| Formula | System | Method | Remark | Thermochemical threshold energy at 0 K [eV] |
|---|---|---|---|---|
| V(NCO)3⁺ + NCO + 2e⁻ channel in electron ionization of gas-phase V(NCO)4 | - | PBE0-D3(BJ)//ωB97X-D3(BJ) | not checked against measurements | 11.81 |
| gas-phase dissociative ionization e⁻ + SeCl(OSiMe3) → SeCl + OSiMe3⁺ (rearranged) + 2 e⁻ | - | r²SCAN-D4//ωB97X-D3(BJ) | not checked against measurements | 8.84 |
| gas-phase dissociative ionization e⁻ + WMe6 → WMe5 + CH3⁺ + 2 e⁻ | - | CCSD(T)//ωB97X-D3(BJ) | not checked against measurements | 11.38 |
| the gas-phase dissociative ionization e⁻ + Pt(OH)(dmap) → Pt(OH)⁺ + dmap + 2 e⁻ | dmap: 1-dimethylamino-2-propoxo | ωB97M-V//ωB97X-D3(BJ) | not checked against measurements | 13.13 |